Calculated properties

* Ba$_{2}$InTaO$_{6}$ (space group Fm$\bar{3}$m): LDA calculated smallest direct gap 4.245 eV
* rhombohedral LaOF: GW (G0W0 from PBE) calculated smallest direct gap 6.955 eV